Calculated properties

Compound & Space group & Functional & Result \\
\hline
LaEuBr4 & C2/c & r2SCAN+rVV10 & lanthanum 5d occupation number per atom 1.8; centre of gravity of the occupied La 5d states with respect to the Fermi energy -4.01 eV; lanthanum 4f occupation number per atom 0.2; centre of gravity of the occupied La 4f states with respect to the Fermi energy -3.08 eV; europium 5d occupation number per atom 0.9; centre of gravity of the occupied Eu 5d states with respect to the Fermi energy -6.27 eV \\
InSnSe & P-3m1 & r2SCAN+rVV10 & indium 5s occupation number per atom 1.1; centre of gravity of the occupied In 5s states with respect to the Fermi energy -6.47 eV; indium 5p occupation number per atom 1.6; tin 5s occupation number per atom 1.3; centre of gravity of the occupied Sn 5s states with respect to the Fermi energy -8.01 eV; tin 5p occupation number per atom 2.7 \\
AuGaTe4 & C2/m & r2SCAN+rVV10 & gold 5d occupation number per atom 9.5; centre of gravity of the occupied Au 5d states with respect to the Fermi energy -4.97 eV; gallium 4s occupation number per atom 1.2; centre of gravity of the occupied Ga 4s states with respect to the Fermi energy -6.74 eV; gallium 4p occupation number per atom 2.0; tellurium 5s occupation number per atom 1.8 \\
KCeMgBr6 & P-31c & r2SCAN+U & potassium 3p occupation number per atom 6.0; K 3p-band center vs. VBM (occupied states) -13.08 eV; cerium 5d occupation number per atom 1.6; cerium 4f occupation number per atom 1.2; Ce 4f-band center vs. VBM (occupied states) -0.13 eV; bromine 4p occupation number per atom 5.5 \\
Ti2V2C3 & C2/m & r2SCAN & titanium 3d occupation number per atom 2.8; centre of gravity of the occupied Ti 3d states with respect to the Fermi energy -2.90 eV; vanadium 3d occupation number per atom 3.8; centre of gravity of the occupied V 3d states with respect to the Fermi energy -2.79 eV; carbon 2p occupation number per atom 3.3; centre of gravity of the occupied C 2p states with respect to the Fermi energy -4.01 eV \\
ScCoSn3 & Cmmm & r2SCAN & tin 5p occupation number per atom 2.8; centre of gravity of the occupied Sn 5p states with respect to the Fermi energy -3.27 eV \\
C2H6CoO6 & P21/c & r2SCAN+U+rVV10 & oxygen 2p occupation number per atom 4.9; O 2p-band center vs. VBM (occupied states) -4.11 eV \\
Li3Ta3TeO12 & P1 & r2SCAN & tantalum 5d occupation number per atom 2.3; Ta 5d-band center vs. VBM (occupied states) -3.46 eV; tellurium 5s occupation number per atom 0.7; Te 5s-band center vs. VBM (occupied states) -9.50 eV; tellurium 5p occupation number per atom 1.2; Te 5p-band center vs. VBM (occupied states) -5.59 eV \\
Sr4Fe3IrSi4 & Pm & r2SCAN+rVV10 & iron 3d occupation number per atom 6.8; centre of gravity of the occupied Fe 3d states with respect to the Fermi energy -2.63 eV; iridium 5d occupation number per atom 8.2; centre of gravity of the occupied Ir 5d states with respect to the Fermi energy -3.55 eV; silicon 3p occupation number per atom 3.5; centre of gravity of the occupied Si 3p states with respect to the Fermi energy -2.85 eV \\
C17H14ClN3O4 & C2/c & r2SCAN+rVV10 & nitrogen 2p occupation number per atom 3.6; N 2p-band center vs. VBM (occupied states) -4.51 eV; chlorine 3p occupation number per atom 1.4; Cl 3p-band center vs. VBM (occupied states) -7.78 eV \\
BaMn3Fe3O11 & Cmcm & r2SCAN+U & barium 5p occupation number per atom 5.9; Ba 5p-band center vs. VBM (occupied states) -11.30 eV; manganese 3d occupation number per atom 4.8; Mn 3d-band center vs. VBM (occupied states) -4.68 eV; iron 3d occupation number per atom 5.7; Fe 3d-band center vs. VBM (occupied states) -6.42 eV \\
TaW3B4 & Pmm2 & r2SCAN & tantalum 5d occupation number per atom 4.0; centre of gravity of the occupied Ta 5d states with respect to the Fermi energy -4.12 eV; tungsten 5d occupation number per atom 4.9; centre of gravity of the occupied W 5d states with respect to the Fermi energy -4.28 eV; boron 2p occupation number per atom 2.5; centre of gravity of the occupied B 2p states with respect to the Fermi energy -6.01 eV \\
Ti2NiRh2CuAl2 & P-4m2 & r2SCAN & titanium 3d occupation number per atom 2.8; centre of gravity of the occupied Ti 3d states with respect to the Fermi energy -2.50 eV; nickel 3d occupation number per atom 8.8; centre of gravity of the occupied Ni 3d states with respect to the Fermi energy -2.63 eV; rhodium 4d occupation number per atom 8.4; centre of gravity of the occupied Rh 4d states with respect to the Fermi energy -3.36 eV \\
K2Ge4O7 & P-3m1 & r2SCAN & potassium 3p occupation number per atom 6.0; K 3p-band center vs. VBM (occupied states) -12.46 eV; germanium 4s occupation number per atom 1.0; Ge 4s-band center vs. VBM (occupied states) -5.60 eV; germanium 4p occupation number per atom 1.2; Ge 4p-band center vs. VBM (occupied states) -3.86 eV \\
Pd2InGe & P21/m & r2SCAN & palladium 4d occupation number per atom 9.3; centre of gravity of the occupied Pd 4d states with respect to the Fermi energy -3.68 eV; indium 5s occupation number per atom 1.2; centre of gravity of the occupied In 5s states with respect to the Fermi energy -5.51 eV; indium 5p occupation number per atom 1.8; centre of gravity of the occupied In 5p states with respect to the Fermi energy -3.19 eV \\
NH4In(HPO3)2 & P63mc & r2SCAN+rVV10 & nitrogen 2p occupation number per atom 4.2; N 2p-band center vs. VBM (occupied states) -7.43 eV; hydrogen 1s occupation number per atom 0.7; H 1s-band center vs. VBM (occupied states) -5.74 eV; indium 5s occupation number per atom 0.5; In 5s-band center vs. VBM (occupied states) -6.67 eV \\